Calculated properties

| crystal | space group | case | method | volume per atom [Å³/atom] |
|---|---|---|---|---|
| V3N | P6_322 | - | r2SCAN | 11 |
| MgHg2SeTe2 | P3m1 | - | r2SCAN | 33 |
| Sc6OsRu3Au2 | I4mm | - | r2SCAN+SOC | 17 |
| CuBiZrS4 | Imma | at a pressure of 0.5 GPa | PBEsol | 21 |
| InAl4P3N2 | R3m | - | r2SCAN | 17 |
| ScCoIr2B2 | Cccm | under biaxial strain of +2% in the (010) plane | r2SCAN+SOC | 12 |
| VCo2Al | Fm-3m | - | SCAN+rVV10 | 12 |
| CsKWO2F4 | Cm | under biaxial strain of -1.5% in the (001) plane | rev-vdW-DF2 | 17 |
| Nb3Ru | P4/mmm | - | PBEsol | 16 |
| PbCdSn2Se4 | P2/m | -1.5% uniaxial strain along [100] | r2SCAN+SOC | 27 |
| Y3AuZn2 | P4/mmm | - | MACE-MPA-0 (machine-learned potential) | 23 |
| TaNi | P21/m | - | PET-OMat-S (machine-learned potential) | 14 |